r2SCAN shifted to the HSE06 gap + spin-orbit coupling gives monoclinic LiYI₄ [#12] a photon energy at which the direct absorption coefficient reaches 1 μm⁻¹ of 3.69 eV, a calculated absorption onset energy minus bandgap of 0.93 eV, a photon energy at which the direct absorption coefficient reaches 10 μm⁻¹ of 4.02 eV, an absorption coefficient at 589 nm from direct transitions of 0.00 per μm and a η_max of an ideal 0.5 μm thick solar cell (direct transitions only) of 2.8 %.